Relaxed structures from a DFT study of an O vacancy near the interface of amorphous Al2O3 on amorphous SiO2

They can include metastable forms and reference structures, such as a clean host or a free molecule. Learned potentials proposed many of the starting structures, and made any amorphous part.

A reaction's end (Al52H2O147Si35), relaxed in HSE06:
236
Lattice="11 0 0 0 11 0 0 0 24.3453" pbc="T T T"
Al 2.418 8.441 0.024
Al 5.338 1.07 0.076
Al 2.443 2.949 0.151
O 2.805 6.431 0.228
O 4.254 8.776 0.267
O 0.983 1.996 0.364
Si 8.818 5.304 0.398
O 4.003 2.156 0.455
H 6.221 7.017 0.607
O 2.388 10.342 0.578
Al 0.877 0.248 0.758
Al 5.745 5.005 0.775
Al 10.436 2.816 0.88
O 8.214 8.447 1.105
O 9.417 1.502 1.212
O 7.457 4.763 1.161
Al 9.942 7.822 1.208
O 9.542 6.131 1.626
H 5.015 6.23 1.592
Al 3.838 10.056 1.565
O 5.134 0.256 1.702
O 1.946 8.105 1.717
O 2.626 3.654 1.807
Al 2.353 6.415 1.996
O 5.445 3.893 2.081
Al 4.121 2.818 2.169
O 10.868 3.531 2.43
O 0.639 10.894 2.516
Al 8.492 1.22 2.598
O 10.572 8.544 2.619
Al 7.446 9.039 2.74
O 1.121 5.538 2.835
O 5.871 8.324 2.828
O 7.466 10.794 2.78
Al 10.276 5.169 2.942
Al 1.291 9.238 2.91
Al 7.069 4.096 3.007
O 7.101 2.243 3.138
Al 5.253 6.751 3.119
Al 1.48 3.714 3.196
O 3.111 9.927 3.17
Al 5.924 0.845 3.261
O 3.505 6.549 3.408
O 8.701 4.437 3.638
O 4.366 1.944 3.669
Al 0.307 0.89 3.934
O 1.625 2.023 3.921
O 9.582 1.332 3.993
O 6.246 5.537 3.97
O 8.406 8.36 4.032
O 10.188 6.244 4.326
Al 10.218 7.976 4.327
O 2.665 4.106 4.495
O 1 8.554 4.539
Al 3.842 10.334 4.703
O 5.543 10.813 4.683
Al 2.956 5.758 4.936
Al 3.109 2.361 5.01
Al 9.119 5.174 5.323
Al 9.38 2.357 5.424
O 10.818 3.332 5.42
O 0.232 10.896 5.463
O 2.961 0.555 5.628
O 3.548 8.842 5.635
Al 7.88 8.196 5.736
Al 6.202 5.908 5.794
O 4.38 5.708 5.902
O 8.326 3.635 6.021
O 7.972 6.374 5.968
Al 1.873 8.345 6.01
O 6.08 7.724 6.094
O 7.973 10.021 6.065
Al 6.51 0.013 6.219
O 1.968 6.616 6.243
O 9.819 8.328 6.17
Al 9.678 10.419 6.437
Al 1.566 0.155 6.605
O 6.554 1.644 6.623
O 3.509 2.968 6.709
O 10.252 5.479 6.736
O 9.468 1.225 6.751
Al 4.734 8.527 6.882
Al 10.958 3.94 7.029
O 6.091 4.576 7.051
Al 7.101 3.149 7.16
Al 4.334 4.535 7.323
O 5.634 9.97 7.271
O 1.674 9.528 7.377
Al 9.799 6.915 7.622
O 1.24 1.465 7.709
O 1.526 4.239 7.691
Al 1.826 5.936 7.971
Al 2.488 2.807 8.248
O 10.104 10.478 8.18
Al 10.484 1.315 8.333
O 10.104 3.112 8.372
O 3.548 5.855 8.389
O 0.417 6.964 8.501
O 8.751 8.119 8.528
O 3.993 8.749 8.514
O 8.682 5.7 8.756
O 7.357 3.285 8.963
O 4.26 3.598 9
Al 2.435 9.39 9.024
Al 5.707 9.595 9.011
Al 8.931 9.709 9.234
Al 8.964 4.056 9.342
O 7.316 10.374 9.349
Al 7.737 7.006 9.428
O 6.207 7.907 9.637
O 5.053 0.103 9.724
Al 5.837 3.641 9.849
O 1.917 2.733 9.938
O 2.421 10.865 9.971
O 1.733 5.465 10.143
O 10.822 1.037 10.172
Al 3.733 5.321 10.158
Al 0.656 6.897 10.273
O 1.897 8.208 10.308
O 5.62 5.279 10.422
Al 6.661 0.632 10.529
Al 1.569 1.244 10.811
O 9.531 9.871 10.836
O 8.284 1.215 10.93
O 9.752 4.171 10.892
O 5.915 2.398 11.119
O 4.002 6.86 11.139
Al 4.016 10.832 11.111
Si 9.648 0.416 11.204
O 7.774 6.755 11.158
Al 5.857 6.963 11.242
O 10.31 7.273 11.224
Al 1.503 3.964 11.264
Si 2.933 7.98 11.621
O 3.305 4.16 11.68
O 3.687 9.321 11.868
O 5.795 10.919 11.955
O 3.075 0.986 12.06
O 0.931 2.378 12.182
Si 9.041 7.082 12.174
O 7.575 3.979 12.254
Si 9.154 4.295 12.391
Si 6.423 2.955 12.613
O 0.899 4.975 12.58
O 10.188 0.628 12.711
O 1.993 7.382 12.769
O 6.008 7.755 12.808
O 9.242 5.751 13.061
O 8.568 8.255 13.169
Si 10.779 2.018 13.304
O 5.292 3.861 13.332
Si 3.69 4.026 13.277
O 9.723 3.201 13.399
Si 6.074 0.243 13.515
O 6.839 1.687 13.529
Si 1.637 5.989 13.559
Si 3.225 1.107 13.693
Si 7.07 8.41 13.818
O 3.095 2.69 13.994
O 3.061 5.309 14.037
O 6.868 10.012 14.137
O 4.632 0.503 14.192
O 2.107 0.205 14.411
O 0.161 1.769 14.842
O 0.684 6.408 14.767
O 7.037 7.721 15.277
Si 1.06 0.648 15.565
O 0.221 10.412 16.116
Si 0.003 6.532 16.205
O 10.385 8.011 16.425
O 9.814 5.462 16.453
O 1.876 1.319 16.759
Si 6.875 7.838 16.872
Si 10.701 9.369 17.232
O 1.154 6.269 17.292
O 5.428 7.236 17.264
O 7.082 9.42 17.31
O 8.172 1.194 17.576
O 7.841 6.761 17.593
O 1.633 3.715 17.692
Si 8.867 5.537 17.772
O 8.211 4.034 17.928
O 3.195 8.216 17.86
O 9.445 9.975 18.022
Si 1.86 2.185 18.099
Si 7.97 10.598 18.054
O 3.433 5.602 18.238
Si 1.86 5.207 18.255
Si 4.218 7.03 18.277
O 0.756 9.059 18.397
Si 8.04 2.537 18.553
O 3.287 2.025 18.846
Si 2.258 8.989 18.91
O 9.773 6.043 19.025
O 0.75 1.573 19.134
O 2.794 10.48 19.076
O 6.556 2.314 19.192
O 7.305 10.792 19.528
O 1.149 5.243 19.718
O 9.096 2.456 19.802
O 4.685 7.195 19.833
Si 3.363 0.756 19.853
Si 6.369 0.987 20.122
O 4.868 0.457 20.215
Si 10.711 5.73 20.311
O 2.357 8.174 20.304
Si 0.799 1.304 20.748
Si 3.657 7.55 21.042
O 2.372 1.068 21.116
O 9.787 4.681 21.115
Si 9.658 3.102 21.19
O 10.894 0.092 21.287
O 0.052 6.823 21.42
O 0.176 2.599 21.471
O 6.693 1.383 21.62
O 3.312 6.264 21.945
O 4.374 8.653 21.971
O 9.942 8.925 22.193
O 8.714 2.718 22.431
Si 0.12 7.887 22.621
Si 10.085 10.481 22.566
O 8.627 0.131 22.768
Si 7.752 1.481 22.814
O 1.618 8.449 22.852
Si 5.09 9.272 23.244
O 2.441 4.147 23.295
Si 3.358 5.456 23.336
O 6.627 8.706 23.285
O 5.022 10.842 23.284
O 4.895 5.058 23.668
O 8.238 6.442 23.706
O 10.84 10.531 23.971
O 10.746 7.405 24.119
O 6.893 1.743 24.15
O 9.809 4.165 24.315
Si 7.324 7.669 24.276

A reaction's end (Al52O147Si35), relaxed in HSE06:
234
Lattice="11 0 0 0 11 0 0 0 24.3453" pbc="T T T"
Al 2.363 8.377 0.067
Al 5.379 0.999 0.155
Al 2.559 2.921 0.189
O 2.84 6.34 0.23
Si 7.062 7.32 0.293
O 1.106 1.961 0.416
Si 8.92 5.148 0.399
O 4.163 8.685 0.369
O 4.18 2.248 0.564
Al 6.045 5.091 0.593
O 2.338 10.268 0.615
Al 0.853 0.22 0.762
Al 10.55 2.789 0.864
O 9.515 1.484 1.207
O 7.633 4.409 1.151
Al 9.833 7.743 1.228
O 8.083 8.248 1.263
O 9.598 6.008 1.634
Al 3.796 10.008 1.596
O 5.104 0.175 1.748
O 1.859 7.98 1.73
O 2.673 3.758 1.797
Al 2.365 6.299 1.97
O 5.417 4.398 2.108
Al 4.25 3.092 2.201
O 10.938 3.536 2.41
Al 8.492 1.233 2.54
O 0.604 10.858 2.516
O 10.497 8.525 2.602
Al 7.398 9.04 2.799
O 7.462 10.808 2.773
O 5.829 8.282 2.854
Al 1.238 9.186 2.882
O 7.053 2.283 2.991
Al 7.168 4.127 2.986
Al 10.331 5.137 3.006
O 1.18 5.526 3.002
Al 5.397 6.635 3.046
Al 5.9 0.866 3.238
Al 1.528 3.679 3.212
O 3.651 6.415 3.247
O 3.061 9.861 3.182
O 4.455 2.077 3.626
O 8.778 4.359 3.695
Al 0.3 0.891 3.914
O 1.663 1.99 3.892
O 9.563 1.354 3.964
O 6.422 5.57 4.028
O 8.357 8.388 4.098
O 10.127 6.274 4.324
Al 10.172 8.002 4.33
O 2.749 4.065 4.472
O 0.96 8.545 4.524
Al 3.838 10.277 4.688
O 5.521 10.828 4.658
Al 2.996 5.745 4.841
Al 3.162 2.342 4.991
Al 9.393 2.378 5.402
O 10.867 3.302 5.407
Al 9.115 5.196 5.353
O 0.233 10.909 5.447
O 2.988 0.538 5.596
O 3.543 8.797 5.622
O 4.409 5.701 5.84
Al 6.234 5.936 5.835
Al 7.886 8.229 5.814
Al 1.851 8.325 5.982
O 8.358 3.654 6.058
O 8.017 6.406 6.076
O 7.957 10.05 6.108
Al 6.484 0.032 6.209
O 1.985 6.589 6.164
O 6.096 7.731 6.166
O 9.824 8.365 6.175
Al 9.68 10.436 6.43
Al 1.58 0.156 6.576
O 6.548 1.675 6.568
O 9.479 1.241 6.733
O 3.532 2.949 6.697
O 10.295 5.468 6.722
Al 4.715 8.525 6.894
Al 10.98 3.916 7.017
O 6.095 4.59 7.066
Al 7.105 3.157 7.158
Al 4.329 4.538 7.287
O 1.678 9.523 7.349
O 5.582 10.002 7.251
Al 9.78 6.892 7.606
O 1.257 1.456 7.695
O 1.547 4.226 7.673
Al 1.824 5.934 7.895
Al 2.507 2.8 8.246
O 10.102 10.486 8.171
Al 10.496 1.312 8.322
O 3.541 5.866 8.344
O 10.122 3.109 8.368
O 0.429 6.961 8.462
O 8.738 8.117 8.504
O 3.985 8.752 8.52
O 8.701 5.695 8.758
O 7.359 3.282 8.957
O 4.248 3.611 8.985
Al 2.419 9.39 9.012
Al 5.695 9.609 8.996
Al 8.916 9.711 9.21
Al 8.974 4.045 9.337
O 7.304 10.388 9.317
Al 7.732 7.002 9.413
O 6.207 7.917 9.62
O 5.041 0.113 9.716
Al 5.831 3.649 9.835
O 1.918 2.724 9.932
O 2.413 10.861 9.964
Al 3.717 5.325 10.127
O 1.737 5.455 10.137
O 10.82 1.031 10.163
Al 0.656 6.883 10.238
O 1.884 8.206 10.294
O 5.613 5.289 10.393
Al 6.653 0.639 10.515
Al 1.564 1.238 10.809
O 9.511 9.866 10.816
O 8.278 1.214 10.914
O 9.761 4.153 10.886
O 5.908 2.405 11.104
O 7.767 6.749 11.141
O 3.992 6.86 11.116
Al 4.009 10.827 11.105
Si 9.639 0.41 11.188
Al 5.848 6.969 11.222
O 10.304 7.256 11.189
Al 1.504 3.958 11.259
Si 2.921 7.975 11.607
O 3.306 4.157 11.671
O 3.679 9.314 11.856
O 5.79 10.92 11.941
O 3.064 0.972 12.064
O 0.926 2.368 12.18
O 7.578 3.976 12.236
Si 9.04 7.073 12.15
Si 9.158 4.285 12.382
Si 6.421 2.959 12.599
O 0.896 4.964 12.577
O 10.178 0.616 12.695
O 1.986 7.376 12.758
O 6.004 7.759 12.787
O 9.245 5.745 13.042
O 8.567 8.243 13.152
Si 10.771 2.002 13.298
O 5.293 3.867 13.32
Si 3.69 4.027 13.267
O 9.719 3.19 13.394
Si 6.076 0.243 13.5
O 6.837 1.688 13.511
Si 1.63 5.984 13.552
Si 3.226 1.104 13.695
Si 7.069 8.408 13.799
O 3.101 2.689 13.986
O 3.057 5.309 14.028
O 6.878 10.012 14.114
O 4.637 0.499 14.183
O 2.119 0.21 14.438
O 0.141 1.738 14.836
O 0.674 6.406 14.759
O 7.019 7.725 15.261
Si 1.055 0.643 15.581
O 0.245 10.39 16.142
Si 10.991 6.533 16.198
O 10.356 8.007 16.421
O 9.815 5.446 16.452
O 1.837 1.34 16.781
Si 6.867 7.841 16.857
Si 10.695 9.35 17.248
O 1.153 6.303 17.281
O 5.41 7.282 17.27
O 7.094 9.417 17.301
O 8.149 1.189 17.588
O 1.715 3.766 17.647
O 7.812 6.733 17.559
Si 8.851 5.524 17.761
O 8.202 4.018 17.945
O 3.217 8.317 17.927
O 9.448 9.983 18.031
Si 1.882 2.241 18.095
Si 7.966 10.591 18.063
Si 1.866 5.25 18.25
O 3.424 5.686 18.279
Si 4.223 7.105 18.314
O 0.729 8.998 18.421
Si 8.017 2.522 18.575
O 3.314 2.021 18.817
O 9.748 6.059 19.007
Si 2.217 9.007 18.981
O 0.762 1.737 19.172
O 6.539 2.294 19.23
O 2.638 10.528 19.2
O 7.293 10.773 19.537
O 1.117 5.234 19.694
O 9.069 2.422 19.826
Si 3.34 0.796 19.877
O 4.709 7.247 19.867
Si 6.341 0.951 20.137
O 4.839 0.407 20.183
Si 10.679 5.722 20.29
O 2.351 8.154 20.352
Si 0.812 1.385 20.768
O 2.396 1.224 21.145
O 9.743 4.673 21.074
Si 3.662 7.534 21.079
O 10.991 0.079 21.21
Si 9.587 3.105 21.213
O 0.012 6.794 21.417
O 0.078 2.572 21.572
O 6.612 1.312 21.659
O 3.337 6.214 21.942
O 4.34 8.619 22.059
O 9.965 8.956 22.105
O 8.563 2.798 22.418
Si 10.14 10.503 22.478
O 8.698 0.194 22.646
Si 0.046 7.863 22.615
Si 7.73 1.465 22.797
O 1.558 8.35 22.911
O 2.537 4.058 23.277
Si 3.419 5.391 23.325
Si 5.055 9.139 23.378
O 5.069 10.716 23.415
O 4.961 5.012 23.646
O 6.472 8.379 23.576
O 8.095 6.247 23.847
O 10.87 10.574 23.894
O 10.553 7.397 24.08
O 6.945 1.628 24.193
O 9.993 4.12 24.232
